Calculated properties

formula  system  functional  length of the new Si-Cl bond in the product [Å]  length of the new N-H bond in the product [Å]
(10-10)-oriented β-Si3N4 covered by NH2 and NH species at respective areal densities of 4.5 and 4.5 per nm²  etch step (*N)3Si(NH2) + HCl(g) → (*N)2SiCl(NH2) + *NH (HCl breaking the Si-N back bond), A_cell = 1.32 nm²  r2SCAN+rVV10  2.15  1.02